Formula & Case & Functional & Remark & 0 K thermochemical threshold energy [eV] \\
\hline
gas-phase dissociative ionization e⁻ + HfCl3(dmp) → HfCl3⁺ + dmp + 2 e⁻ & dmp: 3-dimethylaminopropyl & r2SCAN-D4//ωB97X-D3(BJ) & not checked against measurements & 11.65 \\